Calculated properties

r²SCAN, from the Fermi surface predicts that C40 TaSi2 (P6422) has a mean intraband plasma frequency of 3.65 eV. In the lab, it shows a plasma energy of 2.6 eV (optical).

r²SCAN, from the Fermi surface predicts that Ta<sub>5</sub>Ge<sub>3</sub> (#140) has a mean intraband plasma frequency of 2.42 eV.